rhombohedral ZnAlSbTe (space group R3m) was studied in HSE06+D3, where its V/N equals 28 Å^3/atom. Within r²SCAN, CaLa2C (space group P-3m1) is found to have a ρ of 4.30 g/cm3 and a cohesive energy of 4.53 eV per atom. pseudobrookite-type Sc$_{2}$TiO$_{5}$ (temperature: 300) was studied in Boltzmann equation in r2SCAN, where its average lattice thermal conductivity at 300 K (r2SCAN) equals 9.22 W/m-K, its minimum principal component of κ$_{ph}$(300 K) from the BTE at the r²SCAN level equals 8.25 W/m-K, its max-to-min anisotropy ratio of the phonon thermal conductivity at 300 K from r²SCAN BTE calculations equals 1.18, its average relative linewidth ⟨Γ/ω⟩ at 300 K from the r2SCAN phonon Boltzmann equation equals 2.55 % and its off-diagonal share of the lattice thermal conductivity at 300 K from r2SCAN Boltzmann transport equals 7.56 %. stannite silver zinc tin sulfide was studied in r2SCAN+rVV10, where its ρ equals 4.86 g/cm3, its decomposition energy (negative if stable) equals 27 meV/atom and its cohesive energy equals 3.44 eV per atom. In experiments on Ag2ZnSnS4 (pirquitasite, I-4), the density is 4.822 g/cm³ (X-ray density, natural mineral). orthorhombic YZr$_{2}$Sn (space group Cmcm) was studied in r2SCAN+rVV10, where its V/N equals 26 Å^3/atom. tetragonal Zr$_{5}$Al$_{3}$ (112) (space group I4/mcm) was studied in r²SCAN, where its work function φ equals 3.9 eV. When Zr5Al3 (phase not stated) is measured, the work function is 3 eV (1550 K, approximate). Within Boltzmann equation in r2SCAN, CaMg2UN4 (space group I4/mmm) is found to have an off-diagonal share of the lattice thermal conductivity at 300 K from r2SCAN Boltzmann transport of 5.66 %, a max-to-min anisotropy ratio of the phonon thermal conductivity at 300 K from r²SCAN BTE calculations of 1.22, a minimum principal component of κ$_{ph}$(300 K) from the BTE at the r²SCAN level of 6.96 W/m-K, an average relative linewidth ⟨Γ/ω⟩ at 300 K from the r2SCAN phonon Boltzmann equation of 4.12 % and an average lattice thermal conductivity at 300 K (r2SCAN) of 7.47 W/m-K. Within Boltzmann equation in PET-MAD, on a structure that the potential relaxed and DFT didn't, orthorhombic MgMoTeO$_{6}$ (magnesium telluromolybdate) (space group P2$_{1}$2$_{1}$2) (temperature: 300) is found to have a coherence (tunnelling) conductivity normalised to total κ$_{L}$ at 300 K (BTE, MLIP force constants) of 14.00 %, a fractional four-phonon scattering rate Γ$_{4}$/Γ$_{tot}$ of heat-carrying phonons at 300 K from the Boltzmann transport equation (BTE) using an ML interatomic potential of 11.0 %, a Λ$_{50}$ at 300 K (phonon BTE, MLIP) of 15.4 nm, an aa component of the lattice thermal conductivity tensor at 300 K (phonon Boltzmann equation, ML interatomic potential) of 3.20 W/m-K, a BTE-calculated LTC along the b axis at 300 K using a machine-learning force field (MLFF) of 3.81 W/m-K and a κ$_{L}$,c(300 K) from MLIP + phonon BTE of 1.01 W/m-K. monoclinic Hf$_{2}$Ni$_{2}$Si$_{3}$ (space group C2/m) was studied in r²SCAN, where its rigidity modulus equals 72 GPa and its Young's modulus equals 189 GPa. Within r²SCAN, monoclinic LiTiSi$_{2}$O$_{6}$ (space group C2/c) is found to have a V/N of 11 Å^3/atom. orthorhombic Gd$_{2}$(CN$_{2}$)NBr (201) (space group Cmmm) was studied in r²SCAN, where its ionisation energy equals 4.5 eV. Within r²SCAN, rhombohedral Fe$_{8}$Al$_{3}$ (space group R$\bar{3}$m) is found to have a magnetization M of 1.8 μB per atom.